Crystal & Case & Theory & Remark & Mean distance from Mg to 4 C neighbours (for the defect's Mg) [Å] \\
\hline
4H-silicon carbide & Mg$_{Si}$-Mg$_{Si}$ complex, -1 charge state in 4H, slightly distorted from Cs to C1 symmetry & PBEsol at r2SCAN's lattice & the ground state's spin is unsure & 2.086 \\